Computed values

CuPt-ordered GaAlAs2 in R3m was studied in DFT-LDA, where its hole effective mass (harmonic mean over directions) equals 0.137 m_e.

Ge3ZrSn2O9 in P-3m1 was studied in AM05, where its hole effective mass (harmonic mean over directions) equals 1.788 m_e.